DFT results

- V4C (Pm-3m, no. 221): PET-MAD-S 1.6 (machine-learned potential) (remark: without LO-TO splitting) highest zone-center phonon 737 cm⁻¹
- WTaHfN3 (Imm2, no. 44): SevenNet-0 (machine-learned potential) (remark: doubtful: it relaxed to a cell whose proportions differ from the given one's by over 8%; without LO-TO splitting) highest zone-center phonon 560 cm⁻¹
- B1 scandium arsenide: DFT (PBE) (remark: without LO-TO splitting) highest zone-center phonon 233 cm⁻¹
- PtHfSi (F-43m, no. 216): DFT (PBEsol) (remark: without LO-TO splitting) highest zone-center phonon 264 cm⁻¹
- FeMnCoS4 (Imma, no. 74): MACE-MPA-0 (machine-learned potential) (remark: not the ground state; without LO-TO splitting) highest zone-center phonon 335 cm⁻¹
- Al4P2BiSb (Pmm2, no. 25), -2.4% uniaxial strain along [010]: DFT (PBEsol) (remark: without LO-TO splitting) highest zone-center phonon 391 cm⁻¹
- Cu3Au-type Pt3Ni: SevenNet-0 (machine-learned potential) (remark: without LO-TO splitting) highest zone-center phonon 182 cm⁻¹
- Mg2RbAsS (I-4m2, no. 119): PET-MAD-S 1.6 (machine-learned potential) (remark: without LO-TO splitting) highest zone-center phonon 404 cm⁻¹
- B2 FeCo: DFT-LDA (remark: without LO-TO splitting) highest zone-center phonon 245 cm⁻¹
- Ga2Al2PSb3 (Pm), +2.25% biaxial strain in the (001) plane: DFT (PBEsol) (remark: without LO-TO splitting) highest zone-center phonon 374 cm⁻¹
- ZrSc5N6 (C2/m): PET-OMat-S (machine-learned potential) (remark: without LO-TO splitting) highest zone-center phonon 613 cm⁻¹
- W2PtNi (Pmmm), +0.5% biaxial strain in the (001) plane: DFT (PBE) (remark: without LO-TO splitting) highest zone-center phonon 216 cm⁻¹
- Sn8PdRu (I-4c2, no. 120): SevenNet-0 (machine-learned potential) (remark: without LO-TO splitting) highest zone-center phonon 152 cm⁻¹
- MoTa (Cmmm, no. 65): EAM (force field) (remark: without LO-TO splitting) highest zone-center phonon 224 cm⁻¹
- ordered Sn0.4Ge0.3Si0.3 (R3m, no. 160): SevenNet-0 (machine-learned potential) (remark: without LO-TO splitting) highest zone-center phonon 377 cm⁻¹
- ordered SrZr0.5Ti0.5O3 (Amm2, no. 38): MACE-MPA-0 (machine-learned potential) (remark: without LO-TO splitting) highest zone-center phonon 787 cm⁻¹
- ordered Ta0.5Nb0.5P (Imm2, no. 44), -0.5% biaxial strain in the (010) plane: PET-OMat-S (machine-learned potential) (remark: without LO-TO splitting) highest zone-center phonon 386 cm⁻¹
- AlBNAs (P-6m2): rVV10 (remark: doubtful: it relaxed to a cell whose proportions differ from the given one's by over 8%; without LO-TO splitting) highest zone-center phonon 932 cm⁻¹
- Heusler Co2MnGe: SevenNet-0 (machine-learned potential) (remark: without LO-TO splitting) highest zone-center phonon 203 cm⁻¹
- LaNiAl2 (Cmmm): SevenNet-l3i5 (machine-learned potential) (remark: without LO-TO splitting) highest zone-center phonon 347 cm⁻¹
- SnSi2CO8 (P-4m2): SevenNet-0 (machine-learned potential) (remark: without LO-TO splitting) highest zone-center phonon 1175 cm⁻¹
- SnNi2Sc2S (R3m, no. 160): PET-OMat-S (machine-learned potential) (remark: without LO-TO splitting) highest zone-center phonon 263 cm⁻¹
- Cu2AgPt (P2/m, no. 10): SevenNet-0 (machine-learned potential) (remark: without LO-TO splitting) highest zone-center phonon 223 cm⁻¹
- InSi2N (P6_3/mmc, no. 194): MACE-MPA-0 (machine-learned potential) (remark: doubtful: it relaxed to a cell whose proportions differ from the given one's by over 8%; without LO-TO splitting) highest zone-center phonon 270 cm⁻¹